Calculated properties

Q: What does PBE give for La2Y2Sc2O9 (space group P3m1)?
A: The ΔE_f is -3.35 eV per atom.

Task: estimate the PBEsol result for PbBi2SnO6 (space group R32).
Answer: ΔE_f -1.14 eV per atom

Task: estimate the PBE result for CuAu2AgSn4 (space group P2/m).
Answer: ΔE_f -0.11 eV per atom

Q: What does PBEsol give for a 2D slab of ScSbSe2Te?
A: The ΔE_f is -0.80 eV per atom.

Q: What does r²SCAN give for NaH2Sb3O9 (space group P-1) (remark: doubtful)?
A: The ΔE_f is -1.39 eV per atom.

Task: estimate the PBEsol result for Fe3NiP4 (space group Pm).
Answer: ΔE_f -0.70 eV per atom

Task: estimate the PBE+D3 result for MgZn4Te5 (space group R3m).
Answer: ΔE_f -0.40 eV per atom

Q: What does PBE give for AgLi2N (space group P4/mmm) (remark: doubtful: it includes the strain energy of another functional's geometry)?
A: The ΔE_f is -0.10 eV per atom.